Simulation summary

Formula  Space group  Case  Functional  Remark  Result
LaMoN3  P21/m  +1% biaxial strain in the (001) plane  GGA-PBEsol  doubtful  hole effective mass (harmonic mean over directions) 1.483 m0
ordered AlP₀.₅As₀.₅  R-3m  -  r2SCAN+D3(BJ)  -  hole effective mass (harmonic mean over directions) 0.199 m0
CClF₃  Cmc2₁  at 3 GPa  r²SCAN  doubtful  hole effective mass (harmonic mean over directions) 4.057 m0
Cs2ThI6  Fm-3m  -  GGA-PBEsol  doubtful  hole effective mass (harmonic mean over directions) 0.947 m0
SbSe₂  C2/m  +2% biaxial strain in the (001) plane  PBEsol+D3(BJ)  doubtful  hole effective mass (harmonic mean over directions) 0.148 m0
HfSn₃S₇Se  R3m  -  r²SCAN  doubtful  hole effective mass (harmonic mean over directions) 1.172 m0
NaCu₂VS₄  P-42m  -  GGA-PBEsol  doubtful  hole effective mass (harmonic mean over directions) 0.787 m0
C₄H₆N₂S₂Sn  Pmmn  at 4 GPa  rVV10  -  hole effective mass (harmonic mean over directions) 2.052 m0
α-V2O5  Pmmn  +4.5% shear strain between [001] and [010]  GGA-PBEsol  -  hole effective mass (harmonic mean over directions) 2.947 m0; energy difference ΔE with respect to the unstrained lattice 2.657 meV/atom; σ_shear 1.492 GPa
C18H14O2Se2  P-1  +1.5% biaxial strain in the (010) plane  HSE06+D3(BJ)  doubtful  hole effective mass (harmonic mean over directions) 1.674 m0
ordered Cd₀.₅Zn₀.₅S₀.₂₅Se₀.₇₅  R3m  -  optB88-vdW  -  hole effective mass (harmonic mean over directions) 0.241 m0
C6H4S4  P-1  -  rVV10  -  hole effective mass (harmonic mean over directions) 2.543 m0